Simulation summary

Task: estimate the r²SCAN result for Mg2Zn [P6222].
Answer: colour CIELAB (L*) 94, colour CIELAB (a*) 0.00, colour CIELAB (b*) 0.00 and colour CIELAB (C*) 0.00

Task: estimate the r²SCAN result for Sc2CoCu2 [I4/mmm].
Answer: colour CIELAB (L*) 71, colour CIELAB (a*) 4, colour CIELAB (b*) -5 and colour CIELAB (C*) 7